DFT results

Co$_{2}$LaGe$_{2}$ (space group #139), (101) slab, half a plane of La termination above Co by r2SCAN meta-GGA -> outward relaxation of surface La atoms relative to the slab center -0.26 angstrom
Ge(SeO3)2 (space group P21/c), (010) surface, ending in O over O, Se, O and Ge by r2SCAN meta-GGA -> outward relaxation of surface O atoms relative to the slab center 0.54 angstrom
hcp Zr, (10$\bar{1}$0) slab, Zr termination above Zr by r2SCAN meta-GGA -> outward relaxation of surface Zr atoms relative to the slab center -0.12 angstrom
Zn3BeO4 (space group Pmn21), (010) surface, ending in Zn2O2 over BeO by r2SCAN meta-GGA -> outward relaxation of surface O atoms relative to the slab center -0.02 angstrom, outward relaxation of surface Zn atoms relative to the slab center -0.30 angstrom
Ag$_{4}$Sc$_{5}$Si$_{6}$ (space group #71), (001) slab, Sc termination above 2 Ag by r2SCAN meta-GGA -> outward relaxation of surface Sc atoms relative to the slab center -0.22 angstrom
Nb$_{2}$Ta$_{7}$ (space group #164), (11$\bar{2}$0) slab, Nb2Ta7 termination above Nb2Ta7 by r2SCAN meta-GGA -> outward relaxation of surface Ta atoms relative to the slab center -0.12 angstrom, outward relaxation of surface Nb atoms relative to the slab center -0.09 angstrom
Ni$_{2}$DyP$_{2}$ (space group #139), (103) slab, Ni termination above P by r2SCAN meta-GGA -> outward relaxation of surface Ni atoms relative to the slab center -0.36 angstrom
brannerite-type CuV2O6 (space group C2/m), (111) surface, ending in O over 2 O by r2SCAN meta-GGA -> outward relaxation of surface O atoms relative to the slab center 0.76 angstrom
Ag6SiF12 (space group R-3), (10-11) surface, ending in F over Ag, F and Ag by r2SCAN meta-GGA -> outward relaxation of surface F atoms relative to the slab center -0.09 angstrom
Ag$_{2}$SrSiSe$_{4}$ (space group #23), (001) slab, Ag termination above 2 Se by r2SCAN+rVV10 -> outward relaxation of surface Ag atoms relative to the slab center -0.27 angstrom
Sc4SeS2 (space group R-3m), (0001) surface, ending in half a plane of Se over Sc by r2SCAN meta-GGA -> outward relaxation of surface Se atoms relative to the slab center -0.03 angstrom
In$_{2}$Li$_{3}$ (space group #166), (01$\bar{1}$2) slab, half a plane of Li termination above Li and In by r2SCAN meta-GGA -> outward relaxation of surface Li atoms relative to the slab center -0.37 angstrom
NiBi$_{12}$O$_{20}$ (space group #197), (301) slab, Bi termination above Bi and 3 O by r2SCAN meta-GGA -> outward relaxation of surface Bi atoms relative to the slab center -0.22 angstrom
GaPd$_{2}$Dy (space group #62), (101) slab, Dy termination above Dy and Pd$_{2}$Ga by r2SCAN meta-GGA -> outward relaxation of surface Dy atoms relative to the slab center -0.23 angstrom
MgAl2 (space group I41/amd), (103) surface, ending in MgAl2 over MgAl2, pattern: 1 of 2 that end so by r2SCAN meta-GGA -> outward relaxation of surface Al atoms relative to the slab center -0.16 angstrom, outward relaxation of surface Mg atoms relative to the slab center -0.06 angstrom
CdHgTe$_{2}$ (space group #160), (11$\bar{2}$0) slab, CdHgTe2 termination above CdHgTe2 by r2SCAN+rVV10 -> outward relaxation of surface Cd atoms relative to the slab center -0.62 angstrom, outward relaxation of surface Te atoms relative to the slab center 0.24 angstrom, outward relaxation of surface Hg atoms relative to the slab center -0.63 angstrom